Computed values

| compound | symmetry | theory | computed band gap [eV] |
|---|---|---|---|
| ordered W0.5Mo0.5O3 | P2_1/m | GGA-PBE | 1.1 |